Computed values

Crystal  Case  Theory  Remark  Net spin moment (charge state 0) [μB]  Length of the S atom's shortest bond, to Si (charge state 0) [Å]  Intrinsic atomic orbital (IAO) charge of the S atom (charge state 0) [e]
substitutional S at the C site near the interface between SiO2 and the polar faces of 4H-SiC  Si-coordinated site (CN = 4) in 4H-SiC, d = 1.2 Å from interface 1, (0001) Si face in contact with SiO2  HSE06 hybrid DFT  one site in one model  0.00  2.155  -0.18